Simulation summary

With DFT (PBEsol), we obtain for the (11-20) surface of CaPtP (space group P-6m2) (22.1 Å film) a theoretical bandgap energy of 0.00 eV. With DFT (r2SCAN), we obtain for Ir3Zn (space group Imm2) a theoretical bandgap energy of 0.00 eV. With hybrid DFT (HSE06), we obtain for TaRu3 (space group Pm-3m) a theoretical bandgap energy of 0.00 eV. With DFT-LDA, we obtain for hexagonal Ni3 W1(0001) surface (space group P63/mmc) (4.2 Å film) a theoretical bandgap energy of 0.00 eV. Calculations on the (100) surface of PdFeOTe (space group P4/nmm) (7.7 Å film) with DFT (PBEsol) yield a theoretical bandgap energy of 0.00 eV. Calculations on tetragonal Al5 Nb1 Ti2(100) surface (space group I4/mmm) (7.8 Å film) with DFT (r2SCAN) yield a theoretical bandgap energy of 0.00 eV. Calculations on the (010) surface of Ag2SiTe3 (space group Cmc21) (3.8 Å film) with HSE12s yield a theoretical bandgap energy of 2.04 eV. With hybrid DFT (HSE06), we obtain for SrAu2Ag2 (space group I4/mmm) a theoretical bandgap energy of 0.00 eV. With DFT (r2SCAN), we obtain for hexagonal Ga1 Rh1 Zr1(10-10) surface (space group P-62m) (6.2 Å film) a theoretical bandgap energy of 0.00 eV. With HSE06@PBE, we obtain for In2GaP2Sb (space group Cm) a theoretical bandgap energy of 0.96 eV. With hybrid DFT (HSE06), we obtain for hexagonal Cu1 Hf1 Zn1 (space group P-6m2) a theoretical bandgap energy of 0.00 eV. Calculations on rhombohedral K1 La1 S1 Se1 (space group R3m) with DFT (r2SCAN) yield a theoretical bandgap energy of 2.76 eV. With HISS, we obtain for the (100) surface of Ga4NPAs2 (space group I-42m) (10.6 Å film) a theoretical bandgap energy of 0.96 eV. With DFT (PBEsol), we obtain for monoclinic O6 Sn1 Sr2 Zr1(010) surface (space group P21/c) (5.8 Å film) a theoretical bandgap energy of 2.86 eV. Calculations on tetragonal Au1 Ta3(110) surface (space group P4/mmm) (9.5 Å film) with r2SCAN+rVV10 yield a theoretical bandgap energy of 0.00 eV. Measurements on bulk Au1 Ta3 (A15, Pm-3n) find a band gap of 0 eV (a metal, no gap). With HISS, we obtain for rhombohedral Au1 Bi4 Pd2 (space group R-3m) a theoretical bandgap energy of 0.00 eV. Calculations on trigonal La1 Si2 Sr1 Zn2 (space group P-3m1) with DFT (PBEsol) yield a theoretical bandgap energy of 0.00 eV. Calculations on tetragonal Cu3 Pt2(001) surface (space group P42/m) (7.6 Å film) with vdW-DF-C09 yield a theoretical bandgap energy of 0.00 eV. With hybrid DFT (HSE06), we obtain for orthorhombic O3 Ti1 Tl2 (space group Pnma) (remark: doubtful: the cells may differ in a second way, such as a distortion that only some of them made, so their differences needn't come from the stated change) a theoretical bandgap energy of 2.21 eV. Calculations on monoclinic Ag7 Cu2(100) surface (space group C2/m) (13.0 Å film) with HSE12s yield a theoretical bandgap energy of 0.00 eV. With vdW-DF2, we obtain for trigonal Co1 Fe5 (space group P-3m1) a theoretical bandgap energy of 0.00 eV. Calculations on trigonal As1 Cl1 Se1 (space group P3m1) with DFT-LDA yield a theoretical bandgap energy of 0.94 eV. With SG4, we obtain for tetragonal Ga4 Pd1 Sc5 (space group P4/mmm) a theoretical bandgap energy of 0.00 eV. Calculations on orthorhombic Mo1 Pd1 Rh7 (space group Imm2) with hybrid DFT (HSE06) yield a theoretical bandgap energy of 0.00 eV. With hybrid DFT (HSE06), we obtain for a slab cut parallel to the (110) plane of Ag1 In5 Mg4 (about 9 Å thick, with Sn for the outermost In) a theoretical bandgap energy of 0.00 eV. Calculations on a slab cut parallel to the (110) plane of Co1 Ga1 Sc2 (about 9 Å thick, with Cu for the outermost Ga) with HSEsol yield a theoretical bandgap energy of 0.00 eV. Calculations on orthorhombic C1 N2 O3 Ti12 (space group Cmm2) with DFT (PBEsol) yield a theoretical bandgap energy of 0.00 eV. Calculations on MoBr4 (space group C2/m) with hybrid DFT (HSE06) yield a theoretical bandgap energy of 0.00 eV. Calculations on a (10-10) film of AlSiO3 (about 8 Å thick (on the ordered crystal's own axes), with Se for the outermost O) with hybrid DFT (HSE06) yield a theoretical bandgap energy of 3.29 eV. With rVV10, we obtain for a nanosheet of monoclinic Cl2 O2 Pb2 Sr1 (space group C2/m) (3 layers) a theoretical bandgap energy of 2.38 eV. Calculations on monoclinic Cu2 Ga1 In1 Se2 Te2(100) surface (space group C2) (11.8 Å film) with hybrid DFT (HSE06) yield a theoretical bandgap energy of 1.71 eV. Calculations on a slab cut parallel to the (100) plane of Ga4 La1 Ti2 (about 14 Å thick (on the ordered crystal's own axes), with Al for the outermost Ga) with HISS yield a theoretical bandgap energy of 0.00 eV.